Calculated properties

Formula, Symmetry, Method, Density [g/cm³], Mean distance to the nearest neighbour [Å], Lattice constant a [Å], Lattice constant c [Å], Mean distance from the La site to its 4 nearest neighbours [Å]
LaTaO4, "P-4m2, no. 115", DFT-PBE, 8.306, 2.167, 3.642, 5.785, 2.296